Crystal; Space group; Case; Theory; Theoretical band gap [eV]
In3Ga2P2As3; C2, #5; same cell size and shape as In3Ga2P2Sb3; LDA; 0.00
Cs2GeF4Br2; I4/mmm; -; r2SCAN+SOC; 4.33
VMoSi3Ge; Cm, #8; (100) biaxial strain, ε = +4.5%; r2SCAN; 0.00
GeSb2S2Te2; R3m, #160; sheared by +1.2% between the [11-20] and [0001] axes; r2SCAN0; 0.43
Ga2ScAsS3; Cm, #8; -; LDA; 0.82
ScTi2Fe3; P4/mmm, #123; -; HSE06; 0.00
Hf3ON; R3m; on the lattice of Hf3CN; LDA; 0.00
BaIr2Sb2; I4/mmm, #139; -; PBEsol+SOC; 0.00